Calculated properties

TiSi (Pnma), suspended (100)-oriented film, 1.3 nm in thickness,, atomic layers: 16, termination: Ti on Si (both faces), unrelaxed first interlayer spacing: 0.86 Å, temperature: 300 K, current direction: [001] by RPBE on rescaled r²SCAN geometries (remark: not checked against measurements; very sensitive to the Fermi level) → ballistic conductance per width (Fermi level shifted by -0.2 eV) 5.61 G₀/nm, ballistic conductance per width (Fermi level shifted by -0.1 eV) 5.45 G₀/nm, ballistic conductance per width (Fermi level shifted by +0.1 eV) 4.72 G₀/nm, ballistic conductance per width (Fermi level shifted by +0.2 eV) 6.36 G₀/nm
Rh (Fm-3m), suspended (110)-oriented film, 0.27 nm in thickness,, 2 atomic layers thick, [1-10] transport direction, T = 300 K by PBEsol on rescaled r²SCAN geometries (remark: not checked against measurements) → ballistic conductance per width (Fermi level shifted by -0.2 eV) 6.51 G₀/nm, ballistic conductance per width (Fermi level shifted by -0.1 eV) 6.63 G₀/nm, ballistic conductance per width (Fermi level shifted by +0.1 eV) 7.46 G₀/nm, ballistic conductance per width (Fermi level shifted by +0.2 eV) 7.88 G₀/nm